Calculated properties

Q: What does MS-PBEl give for tetragonal Na₂CdTiO₄(100) [I-4] (slab thickness = 12.7 Å) (remark: doubtful: it includes the strain energy of another functional's geometry)?
A: The specific surface energy is 0.82 J/m2.

Task: estimate the DFT-PBEsol result for a palladium substitutional on copper (next to 3 Ag and 9 Cu) in trigonal CoAg₂Cu [P3m1] (x_Pd = 16.7%).
Answer: electronic DOS in a window of about ±0.4 eV centered on the Fermi energy 0.610 states/eV per atom, spin polarisation in the vicinity of the Fermi level -49.14 %, total spin moment m_s of the cell 10.22 μ_B and maximum atom-resolved spin moment 1.789 μ_B

Q: What does MACE-MPA-0 (machine-learned potential) give for a tin substitutional on indium in monoclinic Pd₂InO₄ [C2/c] (1/4 substitution)?
A: The substitution energy E_sub is -0.41 eV.

Task: estimate the r2SCAN+SOC result for neutral antisite vanadium on the iridium sublattice in cubic V₆IrGa [Pm-3] (supercell of 32 atoms).
Answer: electronic DOS in a window of about ±0.4 eV centered on the Fermi energy 0.884 states/eV per atom

Q: What does optPBE-vdW give for tetragonal EuNiGe₃ [I4mm]?
A: The electronic DOS in a window of about ±0.4 eV centered on the Fermi energy is 1.101 states/eV per atom, the spin polarisation in the vicinity of the Fermi level is 71.84 % and the maximum atom-resolved spin moment is 6.492 μ_B.

Task: estimate the DFT-r2SCAN result for hexagonal Rb₂NaP(10-10) [P6₃/mmc] (slab thickness = 13.7 Å) (remark: doubtful: the gap is so narrow that the bands may be crossed or inverted).
Answer: calculated band gap 0.03 eV

Q: What does DFT-HSE06 give for monoclinic As₂Se₃ [C2/m]?
A: The calculated maximum gap around the Fermi energy is 1.069 eV and the calculated ε(lowest unoccupied) − ε(highest occupied) is 1.069 eV.
As measured, As2Se3 (amorphous) has an optical gap of 1.8 eV (bulk glass).

Task: estimate the DFT-r2SCAN result for monoclinic Zr₅C₃N₂ [C2/m].
Answer: lattice parameter along the a axis 5.708 Å, lattice constant b 3.297 Å and c-axis lattice parameter 13.62 Å

Task: estimate the PET-OMat-S (machine-learned potential) result for TaFeGe [P63mc] (remark: without LO-TO splitting).
Answer: maximum zone-center phonon frequency (no LO-TO splitting) 271 cm-1

Q: What does DFT-r2SCAN give for a (0001) thin film of TaRu₃ (thickness ≈ 9 Å)?
A: The work function Φ is 4.55 eV.

Task: estimate the r2SCAN+rVV10 result for orthorhombic ScTaCo₂Bi₂ [Pmn2₁] (remark: doubtful).
Answer: hole eff. mass (directional harmonic avg.) 0.633 m0

Task: estimate the DFT-PBEsol result for Ta5W2CN6 [P3m1].
Answer: single-crystal elastic constant C33 801.6 GPa, single-crystal elastic constant C44 164.1 GPa and isotropic Poisson ratio (VRH) 0.265

Task: estimate the r2SCAN+SOC result for a neutral gold vacancy (8-fold site) in tetragonal MgAu₆ [P4/mmm] (28-site supercell, μ_Mg at the Mg-rich limit) (remark: doubtful: it includes the strain energy of another functional's geometry).
Answer: defect formation energy 0.69 eV

Q: What does mBEEF give for a (010) thin film of Co₅NiGa₆ (film thickness ~12 Å, {110}-oriented with respect to the parent cubic axes, Fe in place of the outermost Co)?
A: The electronic DOS in a window of about ±0.2 eV centered on the Fermi energy is 0.416 states/eV per atom, the spin polarisation in the vicinity of the Fermi level is 1.47 % and the maximum atom-resolved spin moment is 2.504 μ_B.

Q: What does DFT-HSE06 give for a neutral oxygen vacancy (site 3 of 3) in rhombohedral LiBa₅Nb₄O₁₅ [R-3m] (25-atom cell, μ_i = μ_i(pure element)) (remark: doubtful: it includes the strain energy of another functional's geometry)?
A: The defect formation energy is 6.24 eV.

Q: What does DFT-r2SCAN give for a (010) thin film of Ba₃Cu₂O₅ (film thickness ~8 Å, plane indexed on the ordered lattice, Sr replacing the outermost Ba atoms)?
A: The calculated band gap is 0.16 eV.

Task: estimate the HSE06+D3(BJ) result for a two-dimensional structure of rhombohedral ZrTeHI [R3m] (4-layer).
Answer: calculated band gap 0.00 eV

Q: What does DFT-r2SCAN give for a germanium substitutional on tin in tetragonal HfZrSn [P4/nmm] (1/8 substitution)?
A: The electronic DOS in a window of about ±0.4 eV centered on the Fermi energy is 0.739 states/eV per atom.

Task: estimate the DFT-PBEsol result for tetragonal Sc₃BC₃ [P4/mmm].
Answer: electronic DOS in a window of about ±0.2 eV centered on the Fermi energy 0.307 states/eV per atom

Q: What does vdW-DF3-opt1 give for a phosphorus substitutional on boron in AlB2-type YB₂ (1/16 substitution)?
A: The electronic DOS in a window of about ±0.4 eV centered on the Fermi energy is 0.306 states/eV per atom.

Task: estimate the DFT-PBEsol result for tetragonal MgLi₂SiSe₄ [I-42m] (remark: doubtful).
Answer: effective mass of electrons 0.23 m0

Task: estimate the PET-OMat-S (machine-learned potential) result for cubic IrPt₃ [Pm-3m].
Answer: mean atomic volume 15.4 Å^3/atom

Task: estimate the DFT (LDA) result for tetragonal PtAlO₄ [I4₁md] (remark: doubtful: the average over energy may be far from the value at the Fermi level itself, and can even change the other way).
Answer: electronic DOS in a window of about ±0.4 eV centered on the Fermi energy 0.446 states/eV per atom

Q: What does MS-B86bl give for the (010) surface of CaAg2GeF8 [Cmmm] (11.4 Å film) (remark: doubtful: it includes the strain energy of another functional's geometry)?
A: The specific surface energy is 0.01 J/m2.